First-principles data

rev-vdW-DF2 run on dissociation of adsorbed cyclo[CH(O)CHCHCHCH] into cyclo[CCHCH(O)CHCH]* and H* on Ir(211) finished: C-H separation at the saddle point for the dissociating bond = 1.59 Å, magnitude of the imaginary frequency at the transition state in the rigid-slab approximation = 889 1/cm, net Bader charge on the adsorbate in the activated complex = -0.68 e, zero-point energy correction to the forward activation energy = -0.19 eV
rev-vdW-DF2 run on dissociation of adsorbed CH₃CH₂CH₂CH₃ into adsorbed CH₃CH₂CH₂CH₂ and H on W(110) finished: C-H separation at the saddle point for the dissociating bond = 1.54 Å, magnitude of the imaginary frequency at the transition state in the rigid-slab approximation = 1082 1/cm, net Bader charge on the adsorbate in the activated complex = -0.37 e, zero-point energy correction to the forward activation energy = -0.16 eV
rev-vdW-DF2 run on splitting of adsorbed CH₃CHCHC into adsorbed CH₂CHCHC and one hydrogen adatom on the silicon-terminated (210) face of TiSi (axis lengths b < c < a) finished: C-H separation at the saddle point for the dissociating bond = 1.76 Å, magnitude of the imaginary frequency at the transition state in the rigid-slab approximation = 572 1/cm, net Bader charge on the adsorbate in the activated complex = -1.88 e, zero-point energy correction to the forward activation energy = -0.15 eV
rev-vdW-DF2 run on bond scission in adsorbed CH₃CH₂CH₂ yielding CH₃CH₂CH* + H* on the Ni/Si termination of NiSi(010) (Miller indices for b < a < c) finished: C-H separation at the saddle point for the dissociating bond = 1.96 Å, magnitude of the imaginary frequency at the transition state in the rigid-slab approximation = 552 1/cm, net Bader charge on the adsorbate in the activated complex = -1.20 e, zero-point energy correction to the forward activation energy = -0.19 eV
rev-vdW-DF2 run on the reaction Ru(EtCp)(dmpd)* → Ru(CH3C(CH)CHC(CH2)CH3)(EtCp)* + H* on Ru(0001) precovered with 0.6 (EtCp) per nm², 1.59 nm² cell, dmpd: 2,4-dimethylpentadienyl finished: C-H separation at the saddle point for the dissociating bond = 1.50 Å, magnitude of the imaginary frequency at the transition state in the rigid-slab approximation = 478 1/cm, net Bader charge on the adsorbate in the activated complex = -0.32 e, zero-point energy correction to the forward activation energy = -0.25 eV
rev-vdW-DF2 run on dissociation of adsorbed CH₂CCH₂ into adsorbed CH₂CCH and H on Mo(111) finished: C-H separation at the saddle point for the dissociating bond = 1.46 Å, magnitude of the imaginary frequency at the transition state in the rigid-slab approximation = 815 1/cm, net Bader charge on the adsorbate in the activated complex = -1.54 e, zero-point energy correction to the forward activation energy = -0.15 eV
rev-vdW-DF2 run on dissociation of adsorbed CH₂C(CH)CCH into adsorbed CH₂C(C)CCH and adsorbed H on the Ru/Si-terminated (110) surface of CsCl-type RuSi (remark: the surface itself rearranges) finished: C-H separation at the saddle point for the dissociating bond = 1.77 Å, magnitude of the imaginary frequency at the transition state in the rigid-slab approximation = 787 1/cm, net Bader charge on the adsorbate in the activated complex = -2.50 e, zero-point energy correction to the forward activation energy = -0.17 eV
rev-vdW-DF2 run on reaction Cu(dmap)2* → Cu(CH3N(CH3)CH2C(CH3)O)(dmap)* + H* on Al-terminated θ-CuAl2(001) precovered with 1.1 dmap per nm², 1.83 nm² cell, dmap: 1-dimethylamino-2-propoxide (remark: the surface itself rearranges) finished: C-H separation at the saddle point for the dissociating bond = 2.04 Å, magnitude of the imaginary frequency at the transition state in the rigid-slab approximation = 484 1/cm, net Bader charge on the adsorbate in the activated complex = -2.72 e, zero-point energy correction to the forward activation energy = -0.25 eV
rev-vdW-DF2 run on surface reaction N(CH₃)₂* → CH₃NCH₂* + H* on the Si-terminated IrSi(011) surface (axes b < a < c) finished: C-H separation at the saddle point for the dissociating bond = 1.67 Å, magnitude of the imaginary frequency at the transition state in the rigid-slab approximation = 648 1/cm, net Bader charge on the adsorbate in the activated complex = -0.73 e, zero-point energy correction to the forward activation energy = -0.13 eV
rev-vdW-DF2 run on cleavage of hydrogen from surface-bound CH₃CH₂CH₃, with CH₃CH₂CH₂ and H both staying adsorbed, on Al₃Ti(110) terminated by aluminum finished: C-H separation at the saddle point for the dissociating bond = 1.65 Å, magnitude of the imaginary frequency at the transition state in the rigid-slab approximation = 1212 1/cm, net Bader charge on the adsorbate in the activated complex = -0.95 e, zero-point energy correction to the forward activation energy = -0.18 eV
rev-vdW-DF2 run on elementary step CH₂CCHCCH* → CHCCHCCH* + H* at the Al/Co-terminated (110) surface of CoAl finished: C-H separation at the saddle point for the dissociating bond = 1.57 Å, magnitude of the imaginary frequency at the transition state in the rigid-slab approximation = 766 1/cm, net Bader charge on the adsorbate in the activated complex = -2.16 e, zero-point energy correction to the forward activation energy = -0.14 eV
rev-vdW-DF2 run on elementary step CH₃* → CH₂* + H* at the Co/Si-terminated (100) surface of CoSi finished: C-H separation at the saddle point for the dissociating bond = 1.79 Å, magnitude of the imaginary frequency at the transition state in the rigid-slab approximation = 645 1/cm, net Bader charge on the adsorbate in the activated complex = -0.85 e, zero-point energy correction to the forward activation energy = -0.11 eV